Calculated properties

Sr2Au3 in Cmcm | DFT (r2SCAN) | volume per atom: 27 Å³ per atom
Cr (chromium) in No. 229, (3 1 1) surface, 6.4 Å film | PET-OMat-S (machine-learned potential) | E_surf: 3.5 J m⁻² [measured: Cr (bcc, Im-3m): mean surface energy 2.32 J/m² (value for 0 K)]
Ba4PbAt4 in C2/m, (001) surface, 10.6 Å film | hybrid DFT (HSE06) | E_vac − E_VBM: 3.4 eV
Ni2Ti2Zn3 in No. 166, point defect Co_Ni, 1 in 8 | DFT (PBEsol) | ΔE_sub: 0.1 eV